{"formula": "hexagonal CuScO₂(112̄0) on cubic Ge(100)", "xc": "r²SCAN+rVV10", "W_sep [J/m^2]": 0.937, "minimum distance across the interface d_min [Å]": 1.87, "interfacial dipole [eV]": -1.44}